Within r2SCAN+rVV10, GeSi2Te5 (P21/c) is found to have an enthalpy of formation of -0.05 eV atom⁻¹.
Within DFT-r2SCAN, LiCo2Si (Fm-3m) is found to have an enthalpy of formation of -0.29 eV atom⁻¹.
BaCaSi (Pnma) was studied in LAK, where its enthalpy of formation equals -0.45 eV atom⁻¹.
ZrTiO3 (C2) was studied in r2SCAN+U, where its enthalpy of formation equals -3.24 eV atom⁻¹.
Within DFT-r2SCAN, CrTi2N3 (Immm) is found to have an enthalpy of formation of -1.55 eV atom⁻¹.
BaFe3AsO7 (R-3m) was studied in r2SCAN+U, where its enthalpy of formation equals -1.85 eV atom⁻¹.
Ca2Cu5N3 (Pmmm) was studied in DFT-r2SCAN, where its enthalpy of formation equals -0.24 eV atom⁻¹.
Sr8YV3O16 (P4/m) was studied in r2SCAN+U, where its enthalpy of formation equals -3.06 eV atom⁻¹.
Within DFT-r2SCAN, HfW4C5 (P63/mmc) is found to have an enthalpy of formation of -0.28 eV atom⁻¹.
Within r2SCAN+rVV10, CuSn(OH)6 (P-1) is found to have an enthalpy of formation of -1.20 eV atom⁻¹.
CeScCdH7 (C2/m) was studied in r2SCAN+rVV10, where its enthalpy of formation equals -0.43 eV atom⁻¹.
Li3AlCrO5 (Pna21) was studied in r2SCAN+U, where its enthalpy of formation equals -2.51 eV atom⁻¹.
Co2CuGe3 (C2/m) was studied in DFT-r2SCAN, where its enthalpy of formation equals 0.01 eV atom⁻¹.
Within DFT-r2SCAN, V5Fe2Si (Pn-3m) is found to have an enthalpy of formation of -0.20 eV atom⁻¹.
FeGeTe3 (Cmc21) was studied in r2SCAN+rVV10, where its enthalpy of formation equals -0.01 eV atom⁻¹.
indium monoxide (InO) (Fm-3m) (no spin) was studied in DFT-r2SCAN, where its enthalpy of formation equals -1.25 eV atom⁻¹.
CaPdN (P42/mmc) was studied in DFT-r2SCAN, where its enthalpy of formation equals -0.63 eV atom⁻¹.
Within DFT-r2SCAN, MoMnCo2 (P3m1) is found to have an enthalpy of formation of 0.08 eV atom⁻¹.
NaAuHfO3 (C2/c) was studied in DFT-r2SCAN, where its enthalpy of formation equals -2.34 eV atom⁻¹.
Sc2Ga3N5 (Pmn21) was studied in DFT-r2SCAN, where its enthalpy of formation equals -1.15 eV atom⁻¹.
Within r2SCAN+U, Zn2FeScO5 (P63/mmc) is found to have an enthalpy of formation of -2.30 eV atom⁻¹.
Within r2SCAN+rVV10, Fe3Ni3Sb4 (Pm) is found to have an enthalpy of formation of -0.15 eV atom⁻¹.
When HfN (NaCl type, Fm-3m) is measured, the formation enthalpy is -369.4 kJ/mol. hafnium nitride (HfN) (P63/mmc) (no spin) was studied in DFT-r2SCAN, where its enthalpy of formation equals -1.77 eV atom⁻¹.
ZnGaSe2 (Cmc21) was studied in r2SCAN+rVV10, where its enthalpy of formation equals -0.73 eV atom⁻¹.